HISS gives TiNiP [Pnma] a density of states N(E) averaged over approximately E_F ± 0.4 eV of 0.397 states/eV per atom.
GGA-PBEsol gives the (101) La₂PdGa₁₀ surface [I4/mmm] (film 4.3 angstroms in thickness) a density of states N(E) averaged over approximately E_F ± 0.2 eV of 0.450 states/eV per atom.